{"compound": "Bi_1 on Ru(0001)", "method": "RPBE", "remark": "the same calculation in r2SCAN+rVV10 missed its lab check on metal adatoms", "adatom adsorption energy E_ads (gas-phase atom as zero, negative if bound) [eV]": -3.604}